DFT results

Formula; Space group; System; Theory; Remark; Result
S–Pb pair (neutral atoms, isolated); -; different orbitals for different spins, lowest state found; scalar-relativistic MP2; unlike r2SCAN's; difference between the numbers of majority- and minority-spin electrons at 0.45 Å 2
As(OH) + H⁻ channel of DEA to gaseous AsH(OH); -; -; r2SCAN-D4//ωB97X-D3(BJ); not checked against measurements; reaction threshold energy from thermochemistry at 0 K 2.13 eV
IGZO; P2/m, #10; F-on-O substitution next to a Li-on-Zn substitution (FO–LiZn), ordered cation arrangement, most stable geometry at each charge q; HSE06; not checked against measurements; "relaxation volume in charge state 0 -1.6 Å3; strain derivative of the formation energy in charge state 0 under tensile biaxial strain in the (001) plane -31 meV/%; strain derivative of the defect formation energy under uniaxial tension along [100], charge state 0 -13 meV/%"
polar o-phase (Pca21) HfO2 (101) film with 8 layers of metal ions and vacuum on both sides; -; polar axis ∥ c, 3 O_ads (peroxide)/36 Å² on each face; LDA on r2SCAN+rVV10 geometries; "not checked against measurements; it may have no barrier to the lower form; only metastable"; electron potential energy in vacuum outside the positive polar surface minus that outside the negative one -2.63 eV
CH3CH2I* → CH2CH2I* + H* on Mo(110); -; -; rev-vdW-DF2; "this method missed its lab check; the path may rise further; only an estimate, as no saddle converged; further bonds break past the saddle; the top lies below the separated reactants or products"; "intrinsic activation energy of the surface step, from the adsorbed reactant 0.05 eV; TS energy vs. gas-phase reactant -1.35 eV"
unsupported (0001) nanosheet of 6 cation layers taken from the wurtzite polymorph of AlN (P6_3mc); -; 2×2 surface unit cell, area 33 Å², 3 Cl⁻ added to the positively charged face and an equal number of H⁺ to the negatively charged face; PBEsol on r2SCAN+rVV10 geometries; "not checked against measurements; sensitive to the arrangement of H"; electron potential energy in vacuum outside the positive polar surface minus that outside the negative one 4.27 eV
Cu self-adatom on Cu(111) with 25 at.% In in the outermost layer; -; -; transition-state theory on r2SCAN+rVV10; "not checked against measurements; the added element's arrangement is assumed"; "rate constant k_hop(25 °C) per path, easiest direction 15000 s⁻¹; rate constant k_hop(100 °C) per path, easiest direction 710000 s⁻¹; rate constant k_hop(250 °C) per path, easiest direction 5.6e+07 s⁻¹; rate constant k_hop(400 °C) per path, easiest direction 6.3e+08 s⁻¹"
product complex of the gas-phase silylation Nb((CH3)3CN)(N(CH3)2)3 + SiH4 → Nb((CH3)3CN)(N(CH3)2)2(SiH3) + HN(CH3)2; -; multiplicity: singlet; ωB97X-D3(BJ); -; "Nb-N bond length (bond that breaks during the reaction) 2.41 Å; Nb–N Mayer BO (bond cleaved in the reaction) 0.31; H-Si bond length (bond that breaks during the reaction) 2.88 Å; H–Si Mayer BO (bond cleaved in the reaction) 0.00; d(Nb–Si) for the bond formed by the reaction 2.64 Å; Nb–Si Mayer BO (bond made in the reaction) 0.89"
CH3I(ads) → CH3(ads) + I(ads) on Si-terminated tetragonal WSi2(112); -; -; r2SCAN+rVV10//rev-vdW-DF2; the same calculation in rev-vdW-DF2 missed its lab check; "intrinsic activation energy of the surface step, from the adsorbed reactant 0.44 eV; TS energy vs. gas-phase reactant -0.16 eV"
single Bi adatom on suspended graphene with a tetravacancy made by removing one C atom and its three neighbours, each of its 6 edge atoms terminated by one H; -; in the ground-state configuration; r2SCAN+rVV10; -; "distance of the atom from the monolayer mid-plane 1.88 Å; atoms-in-molecules (AIM) charge on Bi 0.66 e; m_Hirshfeld(Bi) 0.87 Bohr magnetons; total magnetic moment 1 Bohr magnetons; shortest Bi–C interatomic distance 2.27 Å"
alumina; -; knocked-on oxygen atom, corundum structure, PKA coordinated by 4 Al, 190-atom supercell, T = 0 K, recoil away from a neighbor about 3° off that bond axis, 45° from the direction to a bonded neighbor, 60° from the c axis, impact parameter 1.0 Å with the O atom 4.5 Å ahead, single trajectory at a PKA energy of 35.7 eV; r2SCAN molecular dynamics; -; PE at 314.44 fs, referenced to the perfect lattice 17.89 eV
amorphous oxide of In and Ga in the atomic ratio 1:2; -; "Ga atom (bonded to 5 O; 3.08 Å from the defect) at an O vacancy holding one H (charge -1; as H on metal; the missing O was bonded to 2 In and 1 Ga; nearest metals Ga at 1.5 Å, In at 2.0 Å, In at 2.4 Å, Ga at 3.0 Å and Ga at 3.4 Å)"; LAK on r2SCAN geometries; "such values missed their lab check; a learned potential made the glass; metals trap two of the electrons, and in HSE06 such forms are almost never as stable as charge +1; the sign means little, as η is near 1"; gallium-71 quadrupolar coupling C_Q -15.0 MHz